First-principles data

AgFeO₄ [P1̄, triclinic] was studied in r2SCAN+U, where its elastic stiffness constant C11 equals 103 GPa, its elastic stiffness constant C12 equals 65.9 GPa, its elastic stiffness constant C13 equals 70.2 GPa, its elastic stiffness constant C22 equals 186 GPa, its elastic stiffness constant C23 equals 73.8 GPa and its elastic stiffness constant C33 equals 141 GPa.
Within DFT (r2SCAN), LaCo2Ge [P63/mmc] is found to have an elastic stiffness constant C44 of 17.7 GPa.
Within DFT (r2SCAN), Ta₂Te [C2/m, monoclinic] is found to have an elastic stiffness constant C55 of 34.5 GPa, an elastic stiffness constant C15 of 3.7 GPa, an elastic stiffness constant C25 of 15.5 GPa and an elastic stiffness constant C35 of 10.8 GPa.
Hf₂Ti₃N₄ [P3̄m1, trigonal] was studied in DFT (r2SCAN), where its elastic stiffness constant C44 equals 137 GPa.